TaRh4Al5 (space group P4/mmm), (110) surface, 6.2 Å film / DFT-HSE06 / density of states within about 0.2 eV of the Fermi level: 0.458 states/eV per atom
AuNb(100) surface (space group Cmme, #67), 3.6 Å thick / DFT-HSE06 / density of states within about 0.2 eV of the Fermi level: 0.540 states/eV per atom
N₈NbO₄Si₇ (space group P1, #1), two widely spaced dopants / DFT-HSE06 / calculated widest gap near the Fermi level: 2.299 eV / calculated gap between filled and empty levels: 1.883 eV / net spin moment of the cell: 2 μB / largest spin moment on one atom: 0.486 μB / interaction energy of the pair (negative for attraction): -0.420 eV
As₂Si₂TaV (space group P4mm, #99), W incorporated on the vanadium sublattice (W_V), 1 of 4 replaced / HISS / density of states within about 0.4 eV of the Fermi level: 0.161 states/eV per atom
Cd₂OS (space group P3m1, #156), neutral native Cd interstitial (Cdᵢ), 36-atom supercell, elemental reference states / r2SCAN+D4 (remark: doubtful) / formation energy: 1.09 eV
AlRu₄Ta₃(112̄0) surface (space group R3̄m, #166), 10.9 Å thick / DFT-HSE06 (remark: doubtful: it includes the strain energy of another functional's geometry) / surface energy: 2.31 J/m²
SeTeY₂(110) surface (space group P4mm, #99), 11.6 Å thick / DFT-HSE06 / density of states within about 0.2 eV of the Fermi level: 0.452 states/eV per atom
GeInS₄Y (space group P2₁, #4), Sc incorporated on the Y sublattice (Sc_Y), 1 of 4 replaced / PET-OMat-S (machine-learned potential) / substitution energy: 0.88 eV
MgTiZn₂ (space group P4/mmm, #123) / TM / density of states within about 0.4 eV of the Fermi level: 0.563 states/eV per atom
AlPt₃ (space group P4/mbm, #127), Au incorporated on the Pt sublattice (Au_Pt) (site 2 of 3), 1 of 24 replaced / TM / density of states within about 0.4 eV of the Fermi level: 0.502 states/eV per atom
N₂SeZr₂(101̄1) surface (space group P6₃/mmc, #194), 12.2 Å thick / HISS / ionization energy: 6.37 eV
Pd2Bi (space group Cmc21) / DFT-HSE06 / formation energy: -0.44 eV per atom
CdHg₃SSe₃ (space group Amm2, #38) / MACE-MPA-0 (machine-learned potential) / shear modulus (Hill average): 12.45 GPa / Young's modulus (Hill average): 33.91 GPa / highest zone-centre vibration of the computed cell: 214.0 cm⁻¹ / energy of mixing from Cd4SSe3 and Hg4SSe3 in the Amm2 structure: -0.530 meV/atom / Poisson's ratio (Hill average): 0.361 / longitudinal speed of sound in a polycrystal: 2.898 km/s
Ba₃Cl₂O₅Tb₂ (space group I4/mmm, #139), Lu incorporated on the Tb sublattice (Lu_Tb), 1 of 4 replaced / TASK / net spin moment of the cell: 18 μB / largest spin moment on one atom: 5.827 μB
CoRh, (110)-oriented slab, film thickness ~9 Å, {100}-oriented with respect to the parent cubic axes, Ni in place of the outermost Co / DFT-r2SCAN / spin polarisation near the Fermi level: -60.96 % / largest spin moment on one atom: 2.179 μB
fcc Ni / OFR2 / density of states within about 0.4 eV of the Fermi level: 1.363 states/eV per atom / spin polarisation near the Fermi level: -71.14 % / largest spin moment on one atom: 0.673 μB; vs measured: ordered moment = 0.6 μB (fcc, for Ni, 0 K, neutron diffraction)
Ag₃Mg₂Sc₃ (space group P1̄, #2), neutral Ag-on-Sc antisite (Ag_Sc) (next to 6 Ag, 4 Mg and 4 Sc), periodic cell with 32 atoms / DFT-r2SCAN / density of states within about 0.4 eV of the Fermi level: 0.694 states/eV per atom
WCr (space group P4/nmm), (001) surface, 18.0 Å film / DFT (LDA) / density of states within about 0.2 eV of the Fermi level: 0.927 states/eV per atom
Au₁₄InPd (space group Amm2, #38), neutral Au vacancy (V_Au) (site 6 of 7), periodic cell with 32 atoms / DFT-PBEsol / density of states within about 0.4 eV of the Fermi level: 0.287 states/eV per atom
Cr₇Ge₂MnSi₂W₄ (space group Fmm2, #42) / MACE-MPA-0 (machine-learned potential) / formation energy: -0.01 eV per atom
GaMg₄Sn₅(101) surface (space group P4/mmm, #123), 9.9 Å thick / HISS / calculated band gap: 0.00 eV
HfNiZn11 (space group P-1), neutral Zn vacancy (next to 1 Hf, 1 Ni and 12 Zn), 26-atom cell, from the pure elements / DFT-PBEsol / formation energy: 1.23 eV
Ta3Pd (space group Cmmm), (100) surface, 5.2 Å film / DFT-HSE06 / calculated band gap: 0.00 eV
Sr4CaTe5 (space group I4/mmm) / MACE-MPA-0 (machine-learned potential) / lowest optical phonon at the zone centre (negative if imaginary): 33.23 cm⁻¹